{"compound": "Zr₂Y₃N₄", "space_group": "P-3m1", "method": "PBEsol", "formation energy [eV atom⁻¹]": -1.68}